DFT results

| compound | space group | case | theory | calculated energy gap [eV] |
|---|---|---|---|---|
| WSi<sub>3</sub>C<sub>4</sub> | #156 | +2.25% biaxial strain in the (0001) plane, other dimensions held | r2SCAN | 0.0 |